Sc2InAl2N5 (Imm2), neutral In-on-Al antisite (site 1 of 2), 50-atom cell / HSE06 / average nearest-neighbor outward relaxation at the defect site 0.124 Å / largest displacement of a host atom 0.139 Å